DFT results

| crystal | case | method | remark | O 1s BE shift (initial state only) vs. mean O BE of the defect-free film [eV] | initial-state oxygen 1s core-electron binding energy minus that of the same atom without the defect [eV] |
|---|---|---|---|---|---|
| low-density amorphous InGaZnO4 (5.24 g/cm³) | O atom (bonded to 1 In and 2 Ga; 2.83 Å from the defect) at an O vacancy holding two H (charge 0; as two H on metals; the missing O was bonded to 2 Ga and 1 Zn; nearest metals Zn at 1.7 Å, Ga at 2.0 Å, Ga at 2.7 Å, Zn at 2.8 Å and Zn at 3.5 Å) | r2SCAN | not checked against measurements; a learned potential made the glass; includes a lasting rearrangement of the glass; with the core hole its sign may differ | 0.07 | 0.09 |